- As1 K1 S2 (#164): HSE06 hybrid DFT calculated band gap 1.4 eV
- Ge4SnSSe4 (R3m): MACE-MPA-0 (machine-learned potential) lowest optical phonon at the zone centre (negative if imaginary) 36.66 cm⁻¹
- C6 N6 O3 (#176): r²SCAN+D3(BJ) lattice constant c 5.388 Å, density 1.753 g/cm³, mean distance to the nearest neighbour 1.200 Å, shortest distance from O to its first shell of neighbours 1.226 Å, longest distance from O to its first shell of neighbours 1.226 Å
- Co1 Ir3 (#221): PBEsol+DMFT largest lasting moment of a d shell in the paramagnet 0.405 μB, largest instantaneous moment of a d shell 1.533 μB, mass enhancement of the quasiparticles 1.212
- Au1 La1 O2 (#166): DFT (PBEsol) calculated smallest direct gap 2.476 eV
- zinc monosulfide (ZnS) (#180): HSE06+D3(BJ) calculated smallest direct gap 3.118 eV [expt.: ZnS (zincblende, F-43m): band gap 3.54 eV (300 K, direct)]
- Fr2KScBr2Cl4 (I4/mmm): r²SCAN+SOC (remark: doubtful) mean electron effective mass 2.64 electron masses
- As1 Li1 N2 (#122): vdW-DF-cx volume 11 Å³ per atom
- In1 Li5 O4 (#10): SevenNet-l3i5 (machine-learned potential) bulk modulus 93 GPa
- MgTiRuIr (F-43m), -2% biaxial strain in the (111) plane: OFR2 density of states within about 0.2 eV of the Fermi level 0.669 states/eV per atom, mean Fermi velocity 4.549 10⁵ m/s, energy relative to the unstrained cell 13.07 meV/atom, mean in-plane stress, positive in tension -7.182 GPa
- CaBiN (Pmmn): HSE06 hybrid DFT formation energy -0.4 eV per atom
- Ga5AlN6 (Cmmm), +2% biaxial strain in the (001) plane: r2SCAN meta-GGA energy relative to the unstrained cell 8.047 meV/atom, mean in-plane stress, positive in tension 6.675 GPa
- In3Ga2As2Bi3 (R3m): PET-MAD-S 1.6+D3(BJ) (machine-learned potential) volume 31 Å³ per atom
- C1 Hf1 S1 Zr1 (#186): HSE06 hybrid DFT (remark: doubtful: it includes the strain energy of another functional's geometry) formation energy -1.5 eV per atom
- Al1 Cd1 Sb1 Te1 (#160): DFT-LDA volume 31 Å³ per atom
- Bi1 O8 Sr3 V1 (#160): AM05 (remark: doubtful) hole mass (harmonic mean over directions) 2.956 m_e
- Ge2 Nb1 Ta2 Zr1 (#99): HSEsol (remark: without LO-TO splitting) highest zone-center phonon frequency 278 cm⁻¹
- Ca1 F6 Te1 (#225): SevenNet-0 (machine-learned potential) (remark: without LO-TO splitting) highest zone-center phonon frequency 519 cm⁻¹
- C1 Ga1 Hf2 (#166): HSE06 hybrid DFT formation energy -0.8 eV per atom
- ordered GaTe0.5S0.5 (#186), external pressure of 4 GPa: vdW-DF3-opt1 volume 23 Å³ per atom
- CsBeBrCl2 (Cc), +1.2% uniaxial strain along [100]: r2SCAN meta-GGA lattice constant a 7.513 Å, lattice constant b 14.20 Å, lattice constant c 5.942 Å, density 3.067 g/cm³, mean distance to the nearest neighbour 2.349 Å, shortest distance from Cs to its first shell of neighbours 3.556 Å
- Ag1 Cd1 Cu1 Si1 Te4 (#82): DFT (PBEsol) (remark: doubtful: the gap is so narrow that the bands may be inverted) mean electron effective mass 0.04 electron masses
- As1 Ca2 O7 V1 (#8), +0.5% strain applied along the [100] axis: PET-MAD-S 1.6 (machine-learned potential) volume 15 Å³ per atom
- Be1 Cd1 Te4 Zn2 (#8): DD-RSH-CAM calculated smallest direct gap 2.554 eV